According to ωB97M-V//ωB97X-D3(BJ), the gas-phase dissociative electron attachment e⁻ + Ni(CO)3(PMe3) → Ni(CO)3⁻ + PMe3 (remark: not checked against measurements; the double hybrid and the other functionals disagree) has a thermochemical threshold energy at 0 K of 0.42 eV.
At the r2SCAN+rVV10//rev-vdW-DF2 level, the carbon-depositing step CHC* → CH* + C* on the (111) face of iridium (remark: the same calculation in rev-vdW-DF2 missed its lab check) shows an activation barrier from the adsorbed reactant of 0.73 eV.